DFT-LDA gives cubic Li3AsO4 (#218) a mean electron mass of 0.59 electron masses. OFR2 predicts that orthorhombic TiRhP (#62) (using the ZrRhP cell parameters) has a density of states within about 0.4 eV of the Fermi level of 0.476 states/eV per atom. HSE06 hybrid DFT gives monoclinic ZrMoWO8 (#8) ([010] axis strained uniaxially by -1.5%) a theoretical smallest direct gap of 4.207 eV and a hole mass (harmonic mean over directions) of 1.907 m_e. r²SCAN-L predicts that Cs4HClBr2 (P2/m) (remark: doubtful) has a mean electron mass of 0.70 electron masses.